## Cs₃Sr₂USe₆ [C2/m], at 300 K
r²SCAN+rVV10 results
lattice thermal conductivity along the a axis: 1.5 W m⁻¹ K⁻¹
b-axis lattice thermal conductivity: 1.3 W m⁻¹ K⁻¹
phonon thermal conductivity parallel to c: 1.2 W m⁻¹ K⁻¹

## CaHAsO<sub>4</sub>·2H<sub>2</sub>O [#9]
r²SCAN+rVV10 and r²SCAN results
remark: signs depend on the cell's orientation
piezoelectric coefficient e31: 0.04 C/m2
piezoelectric coefficient e32: -0.10 C/m2
piezoelectric coefficient e33: -0.32 C/m2
piezoelectric coefficient e35: 0.16 C/m2

## tetragonal ScSnTaO₆ [P4₂nm]
DFT-r2SCAN results
O c-axis RMS displacement at 298 K: 0.067 angstrom
u<sub>rms</sub>,⊥c(O, 298 K): 0.077 angstrom

## Cu<sub>2</sub>GaAlSe<sub>2</sub>S<sub>2</sub> [#5], electrons in the conduction band
r²SCAN with spin–orbit coupling results
Seebeck coefficient S at T = 600 K and doping concentration 1e+18 cm⁻³: -370 μV K⁻¹
Seebeck coefficient S at T = 600 K and doping concentration 1e+19 cm⁻³: -185 μV K⁻¹
Seebeck coefficient S at T = 600 K and doping concentration 1e+20 cm⁻³: -71 μV K⁻¹

## half-Heusler TiIrAs
DFT-r2SCAN results
remark: signs depend on the cell's orientation
electronic term of the EO tensor element r<sub>41</sub>: 2.53 pm/V

## MnTaO<sub>4</sub> [#12], at a temperature of 300 K
r²SCAN+U results
frequency below which phonons contribute 50% of κ<sub>L</sub>: 63 cm-1
frequency below which phonons contribute 90% of κ<sub>L</sub>: 180 cm-1

## CsLa<sub>2</sub>CuSe<sub>4</sub> [#63], at a temperature of 300 K
r²SCAN+rVV10 results
intragrain lattice thermal conductivity along a for a grain size of 100 nm: 1.9 W m⁻¹ K⁻¹
single-grain lattice thermal conductivity κ<sub>l</sub> (b axis, 100 nm grain): 1.0 W m⁻¹ K⁻¹
lattice contribution to the thermal conductivity along c within one grain of size 100 nm: 1.2 W m⁻¹ K⁻¹

## Ba<sub>2</sub>Ni<sub>3</sub>F<sub>10</sub> [#12]
r²SCAN+U results
root-mean-square displacement of fluorine atoms along a at 298 K: 0.109 angstrom
root-mean-square displacement of fluorine atoms along b at 298 K: 0.116 angstrom
F c-axis RMS displacement at 298 K: 0.115 angstrom